Calculations on N occupying the oxygen site in amorphous 1:2:1 In-Ga-Zn oxide (O site, d(Ga–O) = 1.82, 1.85, 2.09 Å in the defect-free cell) with HSE06 (relaxed in HSE06) (remark: a learned potential made the glass; not checked against measurements, and a related check on crystals missed; one site in one model; includes a lasting rearrangement of the glass) yield an effective electron correlation energy (U) of -0.73 eV.

Calculations on interstitial O in amorphous InGaZnO4 (cooling rate of 270 × 10¹² K/s) (per-site values, averaged) with HSE06 (relaxed in HSE06) (remark: a learned potential made the glass; not checked against measurements, and a related check on crystals missed) yield an effective electron correlation energy (U) of -0.54 eV.